HSE12 run on LaC8 (space group #191) finished: electronic density of states near the Fermi level (within about 0.4 eV) = 0.138 states/eV per atom
LDA run on YZrIr (space group #157), neutral point defect N_{i}, periodic cell with 27 atoms finished: electronic density of states near the Fermi level (within about 0.4 eV) = 0.890 states/eV per atom
SOGGA run on TaPtCu4 (space group F-43m), Ni substituting for Cu, 1 in 16 finished: electronic density of states near the Fermi level (within about 0.4 eV) = 0.465 states/eV per atom
optB88-vdW run on Rh2Ag2Cu10TaAl (space group Fmm2) finished: electronic density of states near the Fermi level (within about 0.4 eV) = 0.606 states/eV per atom
r2SCAN run on Mg2VIn3S8 (space group R-3m), neutral S vacancy (next to 2 In, 1 Mg and 1 V), 28-atom cell finished: electronic density of states near the Fermi level (within about 0.4 eV) = 0.189 states/eV per atom, spin polarisation in the vicinity of the Fermi level = 94.45 %, total magnetic moment per cell = 5.982 Bohr magnetons, max. atomic spin moment ms = 2.461 Bohr magnetons
HISS run on Ni5Si (space group P-62m), Ag substituting for Ni (next to 9 Ni and 3 Si), 1 in 30 finished: electronic density of states near the Fermi level (within about 0.4 eV) = 0.600 states/eV per atom
SG4 run on CoPTe (space group Pmn21), neutral P vacancy, 24-atom cell finished: electronic density of states near the Fermi level (within about 0.4 eV) = 0.392 states/eV per atom
r2SCAN run on Sr2Au3Ga (space group #25) finished: electronic density of states near the Fermi level (within about 0.4 eV) = 0.498 states/eV per atom
r2SCAN run on AuAg2 (space group #70), point defect Cu_{Au}, 1/8 substitution finished: electronic density of states near the Fermi level (within about 0.4 eV) = 0.273 states/eV per atom
r2SCAN+SOC run on Y3NiCu2Al3 (space group #157) finished: electronic density of states near the Fermi level (within about 0.4 eV) = 0.684 states/eV per atom
PBEsol run on Cu2HgSnS2Te2 (space group #42), point defect Ga_{Hg}, 1/4 substitution finished: electronic density of states near the Fermi level (within about 0.4 eV) = 0.218 states/eV per atom
r2SCAN run on Mo3VSe8 (space group P-6m2), neutral Mo vacancy (site 2 of 2), 36-atom cell finished: electronic density of states near the Fermi level (within about 0.4 eV) = 0.304 states/eV per atom, spin polarisation in the vicinity of the Fermi level = 1.96 %, max. atomic spin moment ms = 1.120 Bohr magnetons
MS1 run on BaCaLa (space group P4/nmm), neutral La vacancy, 24-atom cell finished: electronic density of states near the Fermi level (within about 0.4 eV) = 1.396 states/eV per atom
optB88-vdW run on PtAgF6 (space group #148), neutral point defect H_{i}, periodic cell with 32 atoms finished: electronic density of states near the Fermi level (within about 0.4 eV) = 0.621 states/eV per atom
OFR2 run on Mg8LaZn4 (space group #139) (remark: doubtful) finished: electronic density of states near the Fermi level (within about 0.4 eV) = 0.348 states/eV per atom
r2SCAN+rVV10 run on NiAuCu2Zn4 (space group #166), neutral point defect V_{Au}, periodic cell with 32 atoms finished: electronic density of states near the Fermi level (within about 0.4 eV) = 0.287 states/eV per atom
r2SCAN run on Zr5Zn2Sn (space group #69), neutral point defect Zr_{Zn}, periodic cell with 32 atoms finished: electronic density of states near the Fermi level (within about 0.4 eV) = 1.062 states/eV per atom
r2SCAN+rVV10 run on TiTa2VSi8 (space group #5), neutral point defect H_{i}, periodic cell with 36 atoms finished: electronic density of states near the Fermi level (within about 0.4 eV) = 0.398 states/eV per atom
HSE06 run on HfFe5 (space group F-43m) finished: electronic density of states near the Fermi level (within about 0.4 eV) = 0.259 states/eV per atom, spin polarisation in the vicinity of the Fermi level = 4.23 %, max. atomic spin moment ms = 3.165 Bohr magnetons
r2SCAN+SOC run on Hf3Ta4NbC8 (space group #10), point defect Sc_{Ta} (site 1 of 3), 1/8 substitution finished: electronic density of states near the Fermi level (within about 0.4 eV) = 0.241 states/eV per atom
r2SCAN+rVV10 run on CrPd5P (space group #123) finished: electronic density of states near the Fermi level (within about 0.4 eV) = 0.620 states/eV per atom, spin polarisation in the vicinity of the Fermi level = 66.41 %, max. atomic spin moment ms = 3.578 Bohr magnetons
MS1 run on Zr5Pb3P (space group #193) finished: electronic density of states near the Fermi level (within about 0.4 eV) = 0.526 states/eV per atom
r2SCAN run on Cu2Al3 (space group #12) finished: electronic density of states near the Fermi level (within about 0.4 eV) = 0.286 states/eV per atom
r2SCAN run on SnGe2 (space group #141), point defect As_{Sn}, 1/10 substitution finished: electronic density of states near the Fermi level (within about 0.4 eV) = 0.147 states/eV per atom
r2SCAN run on Ti2MoCoIr2Si3 (space group #38) finished: electronic density of states near the Fermi level (within about 0.4 eV) = 0.667 states/eV per atom, mixing enthalpy with respect to Amm2 Ti2MoCo3Si3 and Amm2 Ti2MoIr3Si3 = -3.306 meV atom⁻¹
r2SCAN run on NiTl2PbO6 (space group C2) finished: electronic density of states near the Fermi level (within about 0.4 eV) = 0.501 states/eV per atom
LDA run on Y2ScInN (space group #123) finished: electronic density of states near the Fermi level (within about 0.4 eV) = 0.491 states/eV per atom
r2SCAN run on enargite-type Cu3SbS4, point defect Se_{S} (site 2 of 3), 1/16 substitution finished: electronic density of states near the Fermi level (within about 0.4 eV) = 0.222 states/eV per atom
PBEsol run on MoCr4Pt (space group F-43m), neutral H interstitial, 24-atom cell finished: electronic density of states near the Fermi level (within about 0.4 eV) = 0.879 states/eV per atom
r2SCAN+D3(BJ)-ATM run on ThSi2-type yttrium disilicide, point defect Ag_{Y}, doped with 10% silver finished: electronic density of states near the Fermi level (within about 0.4 eV) = 0.412 states/eV per atom
LDA run on MAX-phase Ta2GaC, point defect Re_{Ta}, 1/16 substitution finished: electronic density of states near the Fermi level (within about 0.4 eV) = 0.382 states/eV per atom
r2SCAN run on Hf2Zn3Ga (space group #69), point defect Mg_{Zn} (site 2 of 2), 1/18 substitution finished: electronic density of states near the Fermi level (within about 0.4 eV) = 0.406 states/eV per atom